Calculated properties

crystal & symmetry & theory & result \\
\hline
monoclinic Tm$_{2}$NCl$_{3}$ & C2/m, #12 & r2SCAN+rVV10 & first-neighbor distance r(Tm–N) 2.19 Å; first-neighbor distance r(Tm–Cl) 2.69 Å \\
trigonal La$_{2}$ScP$_{3}$ & P$\bar{3}$m1, #164 & DFT-r2SCAN & La 5d PDOS at E$_{F}$ (states/eV/La atom) 0.064; La 4f PDOS at E$_{F}$ (states/eV/La atom) 0.014; Sc 3d PDOS at E$_{F}$ (states/eV/Sc atom) 0.049; P 3p PDOS at E$_{F}$ (states/eV/P atom) 0.052 \\
hexagonal Ca$_{6}$PdBi$_{2}$ & P$\bar{6}$2m, #189 & r2SCAN+rVV10 & ω$_{p}$ 1.50 eV; rms Fermi velocity ⟨v_F²⟩^(1/2) 2.39 ×10⁵ m/s; interconnect figure of merit ρλ 63.2 ×10⁻¹⁶ Ω m²; minimum plasma frequency 0.90 eV; largest intraband plasma frequency 2.26 eV; resistivity–mean free path product along the best axis 33.6 ×10⁻¹⁶ Ω m² \\
monoclinic Pd$_{4}$Pt$_{2}$Cu$_{3}$ & C2/m, #12 & DFT-r2SCAN & R at λ = 450 nm 59 %; R at λ = 550 nm 64 %; R at λ = 633 nm 67 %; R at λ = 650 nm 67 % \\
Ge2As2Se5 & P-3m1 & r2SCAN+rVV10 & K/G 1.62; longitudinal sound velocity v$_{L}$ 3.82 km s⁻¹; shear wave velocity 2.22 km s⁻¹; average sound speed v$_{avg}$ 2.46 km s⁻¹; θ$_{D}$ 260 K; κ$_{L}$,min 0.58 W/m·K \\
tetragonal Sc$_{5}$MgRh$_{4}$ & P4/mmm, #123 & DFT-r2SCAN & colour parameter L* 73; color coordinate a* 4; b* 14; chroma C* 15 \\
orthorhombic Na$_{3}$Li$_{2}$AlSi$_{2}$O$_{8}$ & Cmce, #64 & r2SCAN+SOC & spin splitting of the valence band 0.00 meV; valence-band spin-splitting strength α$_{v}$ 0.00 eV Å; spin-orbit-induced spin splitting in the conduction band 0.00 meV; conduction-band spin-splitting coefficient α 0.00 eV Å \\
tetragonal NiPt$_{3}$ & I4/mmm, #139 & DFT-r2SCAN & absorption cross section per unit volume of a small sphere in water from 400 to 700 nm 13 μm²/μm³; absorption cross section per unit volume of a small sphere in water from 700 to 1350 nm 2.6 μm²/μm³ \\